crystal  symmetry  case  functional  remark  result  experimental value
BeCu2SiS4  I-42m  +2% isotropic strain within the (100) plane  PET-MAD-S 1.6 (machine-learned potential)  -  volume 16.8 Å³/atom  -
ordered Mg0.4Cd0.6S  R-3m  -2% isotropic strain within the (10-10) plane  DFT-PBEsol  -  volume 18.4 Å³/atom  -
α-quartz germanium dioxide  -  -  HSE06+BSE  -  refractive index at 589 nm with excitons 1.844  refractive index = 1.735 (quartz)
BaSrCd2F8  Cm  -  SevenNet-l3i5 (machine-learned potential)  -  volume 17.5 Å³/atom  -
TiRu2Ge  Fm-3m  -  MS-PBEl  -  formation energy -0.81 eV/atom  -
HfZrSe2Te2  Pm  -  optB88-vdW  -  volume 28.8 Å³/atom  -
ordered Cd0.5Hg0.5Te  I-42d  -  DFT-r2SCAN  -  elastic constant C33 51.47 GPa; elastic constant C44 19.94 GPa; Poisson's ratio (Hill average) 0.345; longitudinal speed of sound in a polycrystal 2.974 km/s; transverse speed of sound in a polycrystal 1.445 km/s; elastic Debye temperature 147.2 K  -
ZrWFe2  P4/mmm  -  DFT-PBEsol  -  density of states within about 0.2 eV of the Fermi level 0.869 states/eV per atom; mean Fermi velocity 3.081 10⁵ m/s; spin polarisation near the Fermi level 32.13 %; shear modulus (Hill average) 55.96 GPa; Young's modulus (Hill average) 154.2 GPa; elastic constant C11 297.6 GPa  -
CaZn3O4  P-43m  -  PET-OMAD-S (machine-learned potential)  -  volume 12.9 Å³/atom  -
In4NPSbAs  I-4  -  r²SCAN50  -  volume 24.2 Å³/atom  -
half-Heusler TiIrSb  -  +1.2% [110] uniaxial strain  DFT-PBEsol  -  energy relative to the unstrained cell 1.461 meV/atom; uniaxial stress, positive in tension 2.203 GPa  -
Na2LiInBr2Cl4  P1  -0.8% [100] uniaxial strain  DFT-r2SCAN  -  longest distance from Br to its first shell of neighbours 3.074 Å; mean transverse strain 0.234 %  -
Cr3WSi8  C222  -  DFT-HSE06  doubtful  calculated band gap 0.41 eV  -
IrRhCdPb  F-43m  -  DFT-r2SCAN  -  calculated band gap 0.00 eV  -
YHfGe  P4/nmm  -  PET-OMat-S (machine-learned potential)  -  shear modulus (Hill average) 40.87 GPa; Young's modulus (Hill average) 105.4 GPa; elastic constant C11 116.6 GPa; elastic constant C12 79.86 GPa; elastic constant C13 49.24 GPa; elastic constant C33 159.2 GPa  -
Hf2W  C2/m  -  DFT-r2SCAN  without LO-TO splitting  highest zone-center phonon frequency 177 cm-1  -